formula & case & functional & remark & net Bader charge of that nitrogen atom [e] \\
\hline
N-for-O substitution in amorphous Ga-Zn oxide with 1 Ga to every 2 Zn & charge 0, with N bonded to Ga at 1.94 Å, Ga at 1.96 Å, Zn at 2.02 Å, Zn at 2.19 Å & r2SCAN & a learned potential made the glass & -1.26 \\